Simulation summary

Formula; System; Functional; Remark; Result
H-covered Si(001)-2×1; "reaction SiH3CH3(g) + H* → SiH2CH3* + H2(g) (exchange with a surface group; the two bonds swap partners) at a surface Ge atom next to Si, 2.36 nm² cell"; HSE06-D3(BJ)//r2SCAN+rVV10; "not checked against measurements; a state may be no true minimum"; back-reaction barrier from the surface-bound products 2.17 eV
parallel-plate capacitor of wurtzite-type Al₀.₆₇Sc₀.₃₃N(0001) with both Al(111) plates grounded; 8 cation planes thick, ordered alloy with zigzag chains of the rarer cation, fcc Al strained to fit the film, abrupt single-domain model, with 1 N added for each outermost cation at its top interface, polarized away from the top interface; PBEsol on r2SCAN+rVV10 geometries; "the same calculation in HSE06 missed its lab check; an electrode reconstructed"; "electron injection barrier at the electrode from which the polarization points away 1.20 eV; conduction-band offset from the electrode Fermi level (P toward the interface) 0.75 eV; hole Schottky barrier height with polarization pointing away from the interface 1.46 eV; Schottky barrier for holes ΦBp (P toward the contact) 1.90 eV"
interstitial oxygen in amorphous indium gallium zinc oxide (In:Ga:Zn = 2:3:1); peroxo species when q = 0, r(O–Ga) = 1.93, 1.96 Å and, for the partner atom, r(O′–Ga) = 2.00, 2.07 Å; HSE06 (relaxed in HSE06); "a learned potential made the glass; not checked against measurements, and a related check on crystals missed; one site in one model; includes a lasting rearrangement of the glass"; "(−1/0) charge transition level below the CBM 0.33 eV; (−2/−1) charge transition level below the CBM 1.43 eV; (−2/0) charge transition level above the VBM 1.80 eV; (−1/0) charge transition level above the VBM 2.35 eV; (−2/−1) charge transition level above the VBM 1.25 eV"
gas-phase reaction GaBr3(SMe2) → GaBr3 + Me2S; -; CCSD(T)//PBE0-D3(BJ); -; bond-breaking enthalpy at 298 K 107.3 kJ mol⁻¹
bare Mo(110); "Cl atom (in Cl3Ti; bonded to Ti, and to Mo of the surface) of the adsorbed product of the step TiCl4 → TiCl3* + Cl*, coverage 0.89 per nm²"; r2SCAN+rVV10; the product may have lower forms; "bond length d(Cl-Ti) 2.32 Å; Cl–Mo bond length to the surface 2.60 Å; height above the topmost non-hydrogen atom of the adsorbate-free surface 2.7 Å"
amorphous InGaZnO4 of low density (4.75 g/cm³); "In atom (with a share of the trapped electrons; neighbours O at 2.07, 2.15, 2.19 and 2.30 Å; nearest metal In at 2.96 Å; 1.95 Å from the defect) at an O vacancy (charge 0; the missing O was bonded to 3 In; nearest metals In at 1.9 Å, In at 2.0 Å, In at 3.0 Å, Zn at 3.3 Å and In at 3.6 Å)"; HSE06 ΔSCF on r2SCAN geometries; "not checked against measurements; a learned potential made the glass"; In 3d XPS binding energy shift vs. the mean over In atoms in the defect-free film -0.73 eV
substitutional Si on the Ta site 3.7 Å below the N-terminated ε-TaN(101̄1) surface; -; BEEF-vdW on rescaled rev-vdW-DF2 geometries; "the same calculation in rev-vdW-DF2 missed its lab check on pure metals; metastable, as a structure with a displaced host atom lies lower"; substitutional energy of Si at the Ta site (μ_Si and μ_Ta from the pure solids) 4.43 eV
the reaction CH2C* → CH2* + C* on Ru(0001); -; rev-vdW-DF2; this method missed its lab check; activation energy (Ea) relative to the adsorbed reactant state 1.47 eV
the gas-phase oxidative addition Ir(EtCp) + CH4 → IrH(EtCp)(CH3); -; transition-state theory with Eckart tunneling on CCSD(T)//ωB97X-D3(BJ); "the same calculation in ωB97M-V missed its lab check on rates; needs a change of spin, so may be far slower; overstated, as the saddle lies below the reactants; may be far slower at low pressure; strong spin-orbit coupling is left out; its basis overbinds saddles with such heavy atoms, so the barrier is probably too low"; "log10 k (k in cm³ molecule⁻¹ s⁻¹, 100 °C, singlet path, high-pressure limit) -9.2; log10 k (k in cm³ molecule⁻¹ s⁻¹, 200 °C, singlet path, high-pressure limit) -9.2; log10 k (k in cm³ molecule⁻¹ s⁻¹, 300 °C, singlet path, high-pressure limit) -9.2; log10 k (k in cm³ molecule⁻¹ s⁻¹, 400 °C, singlet path, high-pressure limit) -9.2"
the reaction CH3CH(CH3)NCHCHNC(CH3)CH3* → CH3CH(CH3)NCHCHNC(CH2)CH3* + H* on Al/Co-terminated CoAl(110); -; optB88-vdW//rev-vdW-DF2; "the same calculation in rev-vdW-DF2 missed its lab check; the program warned about an electronic state"; activation energy (Ea) relative to the adsorbed reactant state 0.78 eV
a-SiO₂ slab with 4.1 surface OH per nm²; "reaction [C2H3O2]* + Ru(acac)3 → acac* + [C2H3O2]Ru(acac)2 (Ru(acac)3 = tris(acetylacetonato)ruthenium) at a full inhibitor layer of acetic acid (bound by AcOH + OH* → C2H3O2* + H2O; 3.4 per nm²), less one molecule per cell,, lateral cell area 1.45 nm², under 10 Pa of gas"; transition-state theory on r2SCAN+rVV10; "not checked against measurements; crowded by its periodic images; one patch of a glass that a learned potential made; the slab has a lower form; with estimated vibrations"; "log10 of the net rate per site in s⁻¹ at 150 °C, ignoring competing reactions -18.9; log10 of the net rate per site in s⁻¹ at 250 °C, ignoring competing reactions -16.2; log10 of the net rate per site in s⁻¹ at 350 °C, ignoring competing reactions -14.4"
[Mn(C₂H₂N₃)(H₂O)₅]+ in water; "octahedral, sextet, ligand bound by 1 ring N; ligand, in any protonation state: 1,2,4-triazole"; B3LYP-D4/C-PCM with no outer waters; -; "Mn-N(ring) coordination bond length 2.159 Å; shortest Mn–Ow bond distance 2.222 Å; greatest manganese–oxygen bond length to an aqua ligand 2.268 Å"
the fcc Ir(111) / 7 atomic planes of Ta-terminated rock-salt TaN(111) / fcc Ir(111) junction; listed from the bottom up, matched at 4:3:4 surface cells, strained by up to 0.7%, each crystal's close-packed rows turned from the last one's by 30° then 30°, the two leads twinned; PBEsol; "the same calculation in r2SCAN missed its lab check; an idealized interface"; thermodynamic work of adhesion, upper iridium on TaN 6.31 J m⁻²
ion-pair production in the gas phase (e + Ti(NH₂)₃ → Ti(NH₂)₂⁺ + NH₂⁻ + e); -; r2SCAN-D4//ωB97X-D3(BJ); not checked against measurements; minimum energy thermochemically required for the reaction at 0 K 9.84 eV
amorphous Si3N4 with 4.3 NH2 and 4.3 NH per nm²; "reaction [CHO2]* + MoO2Cl2 → Cl* + [CHO2]MoO2Cl at a full inhibitor layer of HCOOH (bound by HCOOH + NH2* → CHO2* + NH3; 4.3 per nm²), 1.16 nm² cell"; r2SCAN+rVV10; "not checked against measurements; from a constrained structure, not a true saddle; its edge-sharing tetrahedra may be unusually reactive; one patch of a glass that a learned potential made; the slab has a lower form"; "ETS relative to the separated reactants -0.52 eV; ETS − EIS, with the adsorbed state as initial state (IS) 0.47 eV"
a-Al₂O₃ slab with 7.2 surface OH per nm²; "reaction [C5H7O2]* + MoOF4 → F* + [C5H7O2]MoOF3* at a full inhibitor layer of acetylacetone (enol) (bound by Hacac + OH* → C5H7O2* + H2O; 3.6 per nm²), less one molecule per cell,, slab cell with a surface area of 1.11 nm²"; r2SCAN+rVV10; "not checked against measurements; one patch of a glass that a learned potential made; the slab has a lower form"; "ETS relative to the separated reactants 0.38 eV; ETS − EIS, with the adsorbed state as initial state (IS) 1.66 eV; final-state energy with products adsorbed, relative to reactants at infinite separation -0.24 eV"
single Mo atom adsorbed on Si(110) with a monolayer of H (one atop each top-layer Si atom); reactive adsorption included; r2SCAN+rVV10; "this method missed its lab check; it reacts with the surface, and a lower structure may well be missing"; binding energy relative to the free atom (positive = bound) 2.95 eV
m-hafnium dioxide; Br(O), lowest-energy configuration for each charge state; DD-r2SCAN; not checked against measurements; relaxation volume in charge state 0 8.5 Å3
4H polytype of SiC (P6₃mc) with nitrogen substituted for 6.25% of its silicon atoms (3.0×10²¹ dopants per cm³); charge-neutral periodic doping, quasicubic site bonded to 4 carbon atoms, cell fixed to the undoped r2SCAN lattice, dopant site symmetry m, no spin-orbit interaction; r2SCAN; "not checked against measurements; another form is close in energy, and other methods may prefer it; the valence band edge is ill-defined"; "theoretical mean energy of the second-lowest minority-spin impurity band in the gap (above the valence band edge) 1.73 eV; theoretical bottom of the second-lowest minority-spin impurity band in the gap (above the valence band edge) 1.33 eV; theoretical top of the second-lowest minority-spin impurity band in the gap (above the valence band edge) 2.15 eV; filling of the second-lowest minority-spin impurity band in the gap 0.0 %; share on N of the second-lowest minority-spin impurity band in the gap 40 %; percentage of the second-lowest-energy minority-spin dopant-induced gap band residing on atoms next to nitrogen 29 %"
reaction HCl* → Cl* + H* on Si-terminated TiSi(210) (axes b < c < a); -; optB88-vdW//rev-vdW-DF2; "the same calculation in rev-vdW-DF2 missed its lab check; the saddle is mainly another motion than the bond's breaking"; "activation energy (Ea) relative to the adsorbed reactant state 0.01 eV; saddle-point energy with respect to the gaseous reactant -0.48 eV"
the gas-phase dissociation Mg(OH)(OMe)⁺ → Mg(OMe) + OH⁺; -; ωB97M-V//ωB97X-D3(BJ); not checked against measurements; D(0 K) 8.44 eV
gas-phase reaction WCl5 → WCl4 + Cl; -; a collision-limit estimate on r2SCAN-D4//PBE0-D3(BJ) with Lindemann falloff; "not checked against measurements; spin-orbit coupling is treated only roughly"; log₁₀ kub (s⁻¹), upper bound at T = 300 °C and p(N₂) = 100 Pa -8.8
GeSe₂ in the amorphous state; reaction Se-Se + HF → Se-F + H-Se of one molecule with one Se-Se bond, at one 2.31 Å bond picked as typical, with the attacked Se bonded to 1 Se and 1 Ge, and the leaving Se to 1 Se and 1 Ge at an angle of 100° to the bond; rev-vdW-DF2 on r2SCAN+rVV10 geometries; "not checked against measurements; a learned potential made the glass"; encounter complex energy relative to the infinitely separated molecule and glass -0.38 eV
gas-phase reaction InCl2(NMe2) → InHCl2 + MeN=CH2; -; transition-state theory on r2SCAN-D4//PBE0-D3(BJ); not checked against measurements; "log10(k∞/s⁻¹) at 200 °C -3.4; log10(k∞/s⁻¹) at 300 °C -0.4; log10(k∞/s⁻¹) at 400 °C 1.7"